DFT results

bare Mo(110), reaction SiMe2(NMe2)2 → SiMe2(NMe2)* + NMe2* (SiMe2(NMe2)2 = bis(dimethylamino)dimethylsilane), 1.12 nm² cell, gas at 10 Pa / transition-state theory on optB88-vdW//r2SCAN+rVV10 (remark: r2SCAN+rVV10 missed its lab check on sticking probabilities; crowded by its periodic images; the product can fall back, so it assumes a further step that takes 1 s) / log10 of the net rate per site in s⁻¹ at 150 °C, for this reaction in the absence of competing ones 4.3 / log10 of the net rate per site in s⁻¹ at 250 °C, for this reaction in the absence of competing ones 4.0 / log10 of the net rate per site in s⁻¹ at 350 °C, for this reaction in the absence of competing ones 0.9 / log10 of the net rate per site in s⁻¹ at 450 °C, for this reaction in the absence of competing ones -1.5
non-crystalline SiO2 with 4.1 surface OH groups per square nanometer, reaction O-H* + HfCp(NMe2)3 → O-Hf(C5H5)(NMe2)2* + HNMe2 (HfCp(NMe2)3 = (cyclopentadienyl)tris(dimethylamido)hafnium) at a full inhibitor layer of acetic acid (bound by AcOH + OH* → C2H3O2* + H2O; 3.4 per nm²), less one molecule per cell,, 1.45 nm² periodic slab, gas held at 10 Pa / transition-state theory on HSE06-D3(BJ)//r2SCAN+rVV10 (remark: not checked against measurements; from a constrained structure, not a true saddle; one patch of a glass that a learned potential made; the slab has a lower form; with estimated vibrations) / log10 of the net rate per site in s⁻¹ at 150 °C, for this reaction in the absence of competing ones -3.2 / log10 of the net rate per site in s⁻¹ at 250 °C, for this reaction in the absence of competing ones -3.6 / log10 of the net rate per site in s⁻¹ at 350 °C, for this reaction in the absence of competing ones -3.8
clean (111) facet of Cu, reaction [CH3O3S]* + Ru(tmm)(CO)3 → [CH3O3S]Ru(tmm)(CO)2* + CO (Ru(tmm)(CO)3 = tricarbonyl(trimethylenemethane)ruthenium) at a full inhibitor layer of methanesulfonic acid (bound by MeSO3H → CH3SO3* + ½ H2; 5.4 per nm²), less one molecule per cell,, 1.48 nm² periodic slab, gas held at 10 Pa / transition-state theory on rev-vdW-DF2//r2SCAN+rVV10 (remark: not checked against measurements; the reference layer relaxed to a lower form; with estimated vibrations) / log10 of the net rate per site in s⁻¹ at 150 °C, for this reaction in the absence of competing ones -16.2 / log10 of the net rate per site in s⁻¹ at 250 °C, for this reaction in the absence of competing ones -13.2 / log10 of the net rate per site in s⁻¹ at 350 °C, for this reaction in the absence of competing ones -11.2
amorphous Si3N4 film surface with NH2 and NH site densities of 4.3 and 4.3 nm⁻², respectively, reaction N-H* + Mo(C6H6)2 → N-Mo(C6H6)(C6H6·H)*, 1.16 nm² periodic slab, gas held at 10 Pa / transition-state theory on optB88-vdW//r2SCAN+rVV10 (remark: r2SCAN+rVV10 missed its lab check on sticking probabilities; a lower path may exist; a structure isn't fully relaxed; an approximate top, which may be no true saddle; its edge-sharing tetrahedra may be unusually reactive; one patch of a glass that a learned potential made; the product can fall back, so it assumes a further step that takes 1 s; the slab has a lower form) / log10 of the net rate per site in s⁻¹ at 150 °C, for this reaction in the absence of competing ones -15.4 / log10 of the net rate per site in s⁻¹ at 250 °C, for this reaction in the absence of competing ones -15.1 / log10 of the net rate per site in s⁻¹ at 350 °C, for this reaction in the absence of competing ones -14.9 / log10 of the net rate per site in s⁻¹ at 450 °C, for this reaction in the absence of competing ones -14.7
non-crystalline Ta2O5 with 4.7 surface OH groups per square nanometer, reaction O-[C3H9Si]* + Hf(NMe2)4 → O-Hf(NMe2)3* + [C3H9Si]NMe2 (Hf(NMe2)4 = tetrakis(dimethylamido)hafnium) at a full inhibitor layer of (dimethylamino)trimethylsilane (bound by SiMe3(NMe2) + H* → SiC3H9* + C2H7N; 3.9 per nm²), 1.27 nm² periodic slab, gas held at 10 Pa / transition-state theory on rev-vdW-DF2//r2SCAN+rVV10 (remark: not checked against measurements; from a constrained structure, not a true saddle; one patch of a glass that a learned potential made; the final products' energy is unknown; the slab has a lower form; with estimated vibrations) / log10 of the net rate per site in s⁻¹ at 150 °C, for this reaction in the absence of competing ones -42.4 / log10 of the net rate per site in s⁻¹ at 250 °C, for this reaction in the absence of competing ones -35.6 / log10 of the net rate per site in s⁻¹ at 350 °C, for this reaction in the absence of competing ones -31.0
hydroxylated monoclinic ZrO2(-111) facet bearing 4.5 bridging OH groups per square nanometer, reaction Si(nPr)(OMe)3 → Si(nPr)(OMe)2* + OMe* (Si(nPr)(OMe)3 = trimethoxy(propyl)silane), 1.33 nm² periodic slab, gas held at 10 Pa / transition-state theory on rev-vdW-DF2//r2SCAN+rVV10 (remark: this method missed its lab check on sticking probabilities; includes a rearrangement of the surface; the product can fall back, so it assumes a further step that takes 1 s; with estimated vibrations) / log10 of the net rate per site in s⁻¹ at 150 °C, for this reaction in the absence of competing ones -4.0 / log10 of the net rate per site in s⁻¹ at 250 °C, for this reaction in the absence of competing ones -5.9 / log10 of the net rate per site in s⁻¹ at 350 °C, for this reaction in the absence of competing ones -8.1 / log10 of the net rate per site in s⁻¹ at 450 °C, for this reaction in the absence of competing ones -9.7
amorphous HfO2 with 6.7 OH per nm², reaction Hf(NMe2)4 → HfC8H24N4(H)* (in which the surface's O-H bond parts, with what it took from the surface in brackets; Hf(NMe2)4 = tetrakis(dimethylamido)hafnium) at a full inhibitor layer of ethanethiol (bound by EtSH + OH* → C2H5S* + H2O; 3.3 per nm²), 1.19 nm² cell, gas at 10 Pa / transition-state theory on ωB97M-V//r2SCAN+rVV10 (remark: not checked against measurements; an unconfirmed saddle; one patch of a glass that a learned potential made; the product can fall back, so it assumes a further step that takes 1 s; with estimated vibrations) / log10 of the net rate per site in s⁻¹ at 150 °C, for this reaction in the absence of competing ones -3.5 / log10 of the net rate per site in s⁻¹ at 250 °C, for this reaction in the absence of competing ones -6.9 / log10 of the net rate per site in s⁻¹ at 350 °C, for this reaction in the absence of competing ones -9.1
clean (0001) facet of Ru, reaction AlMe2(OiPr) → AlMe(OiPr)* + Me* (AlMe2(OiPr) = isopropoxodimethylaluminium), 1.01 nm² periodic slab, gas held at 10 Pa / transition-state theory on optB88-vdW//r2SCAN+rVV10 (remark: r2SCAN+rVV10 missed its lab check on sticking probabilities; an upper limit; no saddle was found) / log10 of the net rate per site in s⁻¹ at 150 °C, for this reaction in the absence of competing ones 4.4 / log10 of the net rate per site in s⁻¹ at 250 °C, for this reaction in the absence of competing ones 4.3 / log10 of the net rate per site in s⁻¹ at 350 °C, for this reaction in the absence of competing ones 4.3 / log10 of the net rate per site in s⁻¹ at 450 °C, for this reaction in the absence of competing ones 2.8
clean (110) facet of W, reaction Hf(NEtMe)4 → C12H31HfN4* + H* (by C-H scission; Hf(NEtMe)4 = tetrakis(ethylmethylamido)hafnium) at a full inhibitor layer of aniline (bound by aniline → C6H6N* + ½ H2; 2.0 per nm²), less one molecule per cell,, 1.48 nm² periodic slab, gas held at 10 Pa / transition-state theory on optB88-vdW//r2SCAN+rVV10 (remark: not checked against measurements; an unconfirmed saddle; assumes that the H is carried off; with estimated vibrations) / log10 of the net rate per site in s⁻¹ at 150 °C, for this reaction in the absence of competing ones 4.1 / log10 of the net rate per site in s⁻¹ at 250 °C, for this reaction in the absence of competing ones 4.1 / log10 of the net rate per site in s⁻¹ at 350 °C, for this reaction in the absence of competing ones 3.8
Cu2O(100) with 5.6×10¹⁴ cm⁻² bridging OH (copper native oxide model), reaction O-H* + HfCp2Cl2 → O-Hf(C5H5)2Cl* + HCl (HfCp2Cl2 = dichlorobis(cyclopentadienyl)hafnium), 1.43 nm² periodic slab, gas held at 10 Pa / transition-state theory on rev-vdW-DF2//r2SCAN+rVV10 (remark: this method missed its lab check on sticking probabilities) / log10 of the net rate per site in s⁻¹ at 150 °C, for this reaction in the absence of competing ones 2.5 / log10 of the net rate per site in s⁻¹ at 250 °C, for this reaction in the absence of competing ones 1.7 / log10 of the net rate per site in s⁻¹ at 350 °C, for this reaction in the absence of competing ones 1.1 / log10 of the net rate per site in s⁻¹ at 450 °C, for this reaction in the absence of competing ones 0.8
non-crystalline Al2O3 with 7.2 surface OH groups per square nanometer, reaction O-H* + Ru(EtCp)2 → O-Ru(EtCp)* + EtCpH (Ru(EtCp)2 = bis(ethylcyclopentadienyl)ruthenium) at a full inhibitor layer of bis(dimethylamino)dimethylsilane (bound by SiMe2(NMe2)2 + H* → SiC4H12N* + C2H7N; 1.8 per nm²), less one molecule per cell,, 1.11 nm² periodic slab, gas held at 10 Pa / transition-state theory on rev-vdW-DF2//r2SCAN+rVV10 (remark: not checked against measurements; an unconfirmed saddle; one patch of a glass that a learned potential made; the slab has a lower form; with estimated vibrations) / log10 of the net rate per site in s⁻¹ at 150 °C, for this reaction in the absence of competing ones -13.9 / log10 of the net rate per site in s⁻¹ at 250 °C, for this reaction in the absence of competing ones -11.1 / log10 of the net rate per site in s⁻¹ at 350 °C, for this reaction in the absence of competing ones -9.6
clean C54-TiSi2(001) surface, reaction HfCl4 → HfCl4* (between the inhibitors) at a full inhibitor layer of bis(dimethylamino)dimethylsilane (bound by SiMe2(NMe2)2 → SiC4H12N* + C2H6N*; 1.3 per nm²), 1.57 nm² periodic slab, gas held at 10 Pa / transition-state theory on rev-vdW-DF2//r2SCAN+rVV10 (remark: not checked against measurements; from a constrained structure, not a true saddle; the slab has a lower form; the top may be a constrained point on the way into the layer; with estimated vibrations) / log10 of the net rate per site in s⁻¹ at 150 °C, for this reaction in the absence of competing ones 0.1 / log10 of the net rate per site in s⁻¹ at 250 °C, for this reaction in the absence of competing ones 0.0 / log10 of the net rate per site in s⁻¹ at 350 °C, for this reaction in the absence of competing ones 0.0
clean TiN(100) surface, reaction Ru(tmm)(CO)3 → Ru(tmm)(CO)2* + CO* (Ru(tmm)(CO)3 = tricarbonyl(trimethylenemethane)ruthenium) at a full inhibitor layer of trichloro(propyl)silane (bound by Si(nPr)Cl3 → SiC3H7Cl2* + Cl*; 1.7 per nm²), less one molecule per cell,, 1.78 nm² periodic slab, gas held at 10 Pa / transition-state theory on optB88-vdW//r2SCAN+rVV10 (remark: not checked against measurements; a by-product's leaving isn't counted; from a constrained structure, not a true saddle; its electronic state is in doubt; the product can fall back, so it assumes a further step that takes 1 s; with estimated vibrations) / log10 of the net rate per site in s⁻¹ at 150 °C, for this reaction in the absence of competing ones -3.5 / log10 of the net rate per site in s⁻¹ at 250 °C, for this reaction in the absence of competing ones -4.9 / log10 of the net rate per site in s⁻¹ at 350 °C, for this reaction in the absence of competing ones -6.2
a-WO3 with 4.1 OH/nm² (W native oxide model), reaction [C4H12NSi]H* + Ru(EtCp)2 → [C4H12NSi]Ru(EtCp)* + EtCpH (Ru(EtCp)2 = bis(ethylcyclopentadienyl)ruthenium) at a full inhibitor layer of bis(dimethylamino)dimethylsilane (bound by SiMe2(NMe2)2 + 2 H* → SiC4H13N* + C2H7N; 2.0 per nm²), less one molecule per cell,, 1.46 nm² periodic slab, gas held at 10 Pa / transition-state theory on rev-vdW-DF2//r2SCAN+rVV10 (remark: not checked against measurements; a structure isn't fully relaxed; one patch of a glass that a learned potential made; with estimated vibrations) / log10 of the net rate per site in s⁻¹ at 150 °C, for this reaction in the absence of competing ones -30.8 / log10 of the net rate per site in s⁻¹ at 250 °C, for this reaction in the absence of competing ones -25.1 / log10 of the net rate per site in s⁻¹ at 350 °C, for this reaction in the absence of competing ones -21.3
dimerized Ge(100)-(2×1) surface saturated with one H atom per dimer atom, reaction Ge-H* + BCl3 → Ge-Cl* + BHCl2, 1.28 nm² periodic slab, gas held at 10 Pa / transition-state theory on r2SCAN+rVV10 (remark: this method missed its lab check on sticking probabilities) / log10 of the net rate per site in s⁻¹ at 150 °C, for this reaction in the absence of competing ones -2.9 / log10 of the net rate per site in s⁻¹ at 250 °C, for this reaction in the absence of competing ones -2.3 / log10 of the net rate per site in s⁻¹ at 350 °C, for this reaction in the absence of competing ones -1.8 / log10 of the net rate per site in s⁻¹ at 450 °C, for this reaction in the absence of competing ones -1.5
non-crystalline TiO2 with 4.1 surface OH groups per square nanometer, reaction O-H* + Hf(NMe2)4 → O-Hf(NMe2)3* + HNMe2 (Hf(NMe2)4 = tetrakis(dimethylamido)hafnium) at a full inhibitor layer of trimethoxy(propyl)silane (bound by Si(nPr)(OMe)3 + H* → SiC5H13O2* + CH4O; 2.0 per nm²), less one molecule per cell,, 1.46 nm² periodic slab, gas held at 10 Pa / transition-state theory on rev-vdW-DF2//r2SCAN+rVV10 (remark: not checked against measurements; from a constrained structure, not a true saddle; one patch of a glass that a learned potential made; with estimated vibrations) / log10 of the net rate per site in s⁻¹ at 150 °C, for this reaction in the absence of competing ones 1.2 / log10 of the net rate per site in s⁻¹ at 250 °C, for this reaction in the absence of competing ones -0.2 / log10 of the net rate per site in s⁻¹ at 350 °C, for this reaction in the absence of competing ones -1.1